Computed values

## Hf2TiNbN4 (R3m), -2% biaxial strain in the (0001) plane
PBEsol results
out-of-plane strain ε$_⊥$ for the (0001) orientation: 1.818 %

## ScTaMn4 (P-6m2), +1.6% biaxial strain in the (0001) plane
PBEsol results
out-of-plane strain ε$_⊥$ for the (0001) orientation: -1.561 %